The reaction O-H* + SiHCl3 → O-SiHCl2* + HCl on a-SiO₂ (4.1 OH/nm²) (1.45 nm² slab cell, gas phase at 10 Pa) was studied in transition-state theory on optB88-vdW//r²SCAN+rVV10 (remark: r2SCAN+rVV10 missed its lab check on sticking probabilities; one patch of a glass that a learned potential made; the adsorbed and transition states count from slightly different forms of the surface; the reference surface relaxed to a lower form; the slab has a lower form), where its lg(r_net / s⁻¹) per site, competing pathways excluded, T = 150 °C equals -3.0, its lg(r_net / s⁻¹) per site, competing pathways excluded, T = 250 °C equals -2.8, its lg(r_net / s⁻¹) per site, competing pathways excluded, T = 350 °C equals -2.6 and its lg(r_net / s⁻¹) per site, competing pathways excluded, T = 450 °C equals -2.4.